Q: What does r²SCAN give for a neutral vacant Ti site (Va_Ti) in NbTi2CN2 [I4/mmm, no. 139] (supercell of 30 atoms)?
A: The density of electronic states g(E) within roughly 0.4 eV on either side of the Fermi level is 0.305 states/eV per atom.